Simulation summary

- NORe3 (P-3m1): r2SCAN V/N 11.8 Å^3/atom
- intermetallic ScMgAl2 (P4/mmm): r²SCAN+rVV10 V/N 18.5 Å^3/atom